First-principles data

r2SCAN+rVV10 run on parallel bilayer of MoSi2N4 with its upper layer shifted 1/6 of the cell's long diagonal from AbBcBbA AbBcBbA stacking, sites lettered from the bottom, anions in capitals, AbBcBbA BcCaCcB is at 1/3 (remark: not checked against measurements) finished: energy relative to AbBcBbA BcCaCcB stacking = 37.64 meV per unit cell, vdW gap d_vdW (atomic plane to atomic plane) = 3.255 angstrom, change in electrostatic potential from the bottom vacuum to the top vacuum = 26.3 mV
HSE06-D3(BJ) on r2SCAN+rVV10 geometries run on parallel bilayer of WSi2N4 on MoSi2N4 in AbBcBbA AbBcBbA stacking, stacking listed bottom to top, anions in uppercase, layers strained to a common in-plane lattice constant (remark: not checked against measurements; sensitive to the layer spacing, which this method didn't relax) finished: energy relative to AbBcBbA BcCaCcB stacking = 90.78 meV per unit cell